Simulation summary

We ran transition-state theory on rev-vdW-DF2//r2SCAN+rVV10 on the reaction pyridine → C5H4N* + H* (by C-H scission) on W(110) (clean surface) (lateral cell area 1.13 nm², under 10 Pa of gas) (remark: this method missed its lab check on sticking probabilities) and found that its Arrhenius activation energy Ea with the adsorbed state as initial state, T = 250 °C is 0.61 eV, its log10 of the rate constant from the adsorbed state in s⁻¹ at 250 °C is 7.6, its lg(k_rev/s⁻¹), T = 250 °C is 4.6 and its lg of the reactive collision probability at the surface at 250 °C is 0.0.